Computed values

compound  space group  system  theory  result
L12 Ni$_3$Ge (111)  Pm$\bar{3}$m  8.1 Å thick  r2SCAN  surface energy 1.83 J/m2
BaSr$_3$Pd  Pm$\bar{3}$m  V$_\text{Pd}^{0}$, 35 atoms/cell  PBEsol  density of states within about 0.4 eV of the Fermi level 0.911 states/eV per atom